Q: What does TASK give for a regular Si-Si bond near the interface of SiO2 on Si(001) (model 2) (1.9 Å into the Si from interface 1) (remark: one site in one model; one charge is only metastable; the same calculation in HSE06 missed its lab check)?
A: The thermodynamic transition level ε(+2/+1) relative to the Si valence band maximum is -0.33 eV, the thermodynamic transition level ε(+2/0) relative to the Si valence band maximum is -1.04 eV and the thermodynamic transition level ε(+1/0) relative to the Si valence band maximum is -1.75 eV.

Q: What does r2SCAN meta-GGA give for a Si dangling bond (backed by three Si) near the interface of La-doped HfO2/SiO2 on Si(001) (0.7 Å into the Si from interface 1, the upper (001) face of Si against SiO2) (remark: one site in one model; the same calculation in HSE06 failed its lab check)?
A: The thermodynamic transition level ε(0/-1) relative to the Si valence band maximum is 0.62 eV.

Task: estimate the HISS result for V_N defect in the interface region of Si4O5N2 on Si(001) (d = 0.1 Å from interface 2 into a-Si4O5N2, local coordination 3 × Si) (remark: one site in one model; a metastable level in HSE06; the defect moves or rebonds away from this site; includes a wider rearrangement of the stack; the same calculation in HSE06 missed its lab check).
Answer: thermodynamic transition level ε(0/-1) relative to the Si valence band maximum 1.02 eV